Formula & Symmetry & Functional & Formation energy [eV per atom] \\
\hline
scheelite-type LuVO4 & I41/a & PW91 & -3.05 \\